Task: estimate the MS2 result for BaSrAuAg (space group F-43m).
Answer: density of states within about 0.2 eV of the Fermi level 0.722 states/eV per atom and mean Fermi velocity 5.203 10⁵ m/s

Q: What does r²SCAN give for Cu2Zn3 (space group P-3m1)?
A: The density of states within about 0.2 eV of the Fermi level is 0.338 states/eV per atom, the Drude plasma energy (mean over directions) is 8.504 eV, the Drude plasma energy (in the basal plane) is 8.639 eV, the Drude plasma energy (along c) is 8.227 eV, the resistivity times mean free path, ρλ (mean over directions) is 7.572 10⁻¹⁶ Ω m² and the resistivity times mean free path, ρλ (in the basal plane) is 7.556 10⁻¹⁶ Ω m².

Q: What does HISS give for gold difluoride (AuF2) (space group Cmce) (uniaxial strain ε = +1% along [001])?
A: The density of states within about 0.2 eV of the Fermi level is 0.315 states/eV per atom.

Task: estimate the HSE result for WMo3 (space group Immm).
Answer: density of states within about 0.2 eV of the Fermi level 0.419 states/eV per atom and mean Fermi velocity 8.248 10⁵ m/s